Simulation summary

trigonal ordered Ba₀.₅Ca₀.₅AgAs(0001) (space group P3̄m1), terminated by a half-occupied layer of Ba over As
functional: r2SCAN+rVV10
remark: The ionisation energy lies outside the usual range, so it may be wrong
surface relaxation Δz of the outer Ba atoms (relative to the slab center, outward positive): -0.39 angstrom